First-principles data

rock-salt boron nitride by r2SCAN+rVV10 (remark: doubtful: it includes the strain energy of another functional's geometry) → E_f 0.43 eV/atom [measured: BN (phase not stated): formation enthalpy = -60.1 kcal/mol (298 K, mean of calorimetric and equilibrium measurements)]